tetragonal mercury indium selenide (space group P-42m)
functional: DFT-r2SCAN
magnetization M: 0.00 Bohr magnetons per atom